Simulation summary

r2SCAN run on Cu interstitial at the SiO₂/Si₀.₇₅Ge₀.₂₅(001) interface (Si₀.₇₅Ge₀.₂₅ strained to Si), 2.3 Å into the Si0.75Ge0.25 from interface 2, bonded to 1 Ge + 5 Si at charge +1 (remark: one site in one model; shallow levels aren't counted) finished: stable charge state q for E_F anywhere in the Si₀.₇₅Ge₀.₂₅ band gap = 1 e